amorphous oxide with a metal composition of In:Ga:Zn = 1:3:6, Zn atom (bonded to 5 O; 3.65 Å from the defect) at interstitial H (charge +1; as a hydroxyl; nearest metals Zn at 2.4 Å, Zn at 2.5 Å, Zn at 2.5 Å, Zn at 2.6 Å and Ga at 2.8 Å) by LAK on r2SCAN geometries (remark: such values missed their lab check; a learned potential made the glass) -> ⁶⁷Zn quadrupole coupling C_Q (eQV_zz/h) -14.3 MHz
InGaZnO4 in the amorphous phase, Zn atom (bonded to 4 O; 3.46 Å from the defect) at an O vacancy (charge +2; the missing O was bonded to 1 In and 2 Ga; nearest metals In at 2.1 Å, Ga at 2.6 Å, Ga at 2.7 Å, Ga at 2.8 Å and Zn at 3.0 Å) by r2SCAN (remark: such values missed their lab check; a learned potential made the glass; includes a lasting rearrangement of the glass) -> ⁶⁷Zn quadrupole coupling C_Q (eQV_zz/h) 31.6 MHz, quadrupole asymmetry parameter η 0.75
a-InZnO (In:Zn = 1:3), Zn atom (bonded to 4 O; 3.82 Å from the defect) at an O vacancy (charge 0; the missing O was bonded to 1 In and 3 Zn; nearest metals Zn at 1.7 Å, In at 1.9 Å, Zn at 1.9 Å, Zn at 2.2 Å and Zn at 3.0 Å) by r2SCAN (remark: such values missed their lab check; a learned potential made the glass; it may ionize in a larger cell) -> ⁶⁷Zn quadrupole coupling C_Q (eQV_zz/h) -20.8 MHz, quadrupole asymmetry parameter η 0.66
amorphous In-Ga-Zn oxide (In:Ga:Zn = 1:1:4), Zn atom (bonded to 4 O; 2.55 Å from the defect) at interstitial H (charge +1; as a hydroxyl; nearest metals Zn at 2.3 Å, Ga at 2.5 Å, Zn at 2.5 Å, In at 2.6 Å and Zn at 2.9 Å) by LAK on r2SCAN geometries (remark: such values missed their lab check; a learned potential made the glass; includes a lasting rearrangement of the glass) -> ⁶⁷Zn quadrupole coupling C_Q (eQV_zz/h) 23.3 MHz